DFT results

Compound & Space group & Theory & b-axis electron effective mass [m_0] & Effective electron mass in the a direction [m_0] \\
\hline
AcCeK$_2$Se$_4$ & P2/m & r²SCAN+rVV10 & 10 & 32 \\